Calculated properties

CrB-type YSi (Cmcm), (100) surface, 4.3 Å film by GGA-PBE => work function 3.62 eV
iron(III) oxide (R-3c, #167), (0001) face, 6.6 Å slab by GGA-PBEsol => work function 4.03 eV [measured: Fe2O3 (α, R-3c): work function 5.4 eV (single crystal, (0001) face, polished and annealed)]
Ta3Nb2 (C2/m), (001) surface, 15.4 Å film by GGA-PBE => work function 3.72 eV
TaN (P63/mmc), (10-10) surface, 5.0 Å film by vdW-DF-C09 => work function 4.22 eV [measured: TaN (phase not stated): work function 4.3 eV (film, approximate, gate metal)]